Simulation summary

crystal	space group	case	functional	direction-averaged hole mass mh (harmonic mean) [m₀]	elastic strain energy [meV atom⁻¹]	σ (uniaxial, tension positive) [GPa]
GeSi3	Cm	-1% strain applied along the [001] axis	GGA-PBE	0.264	0.795	-1.137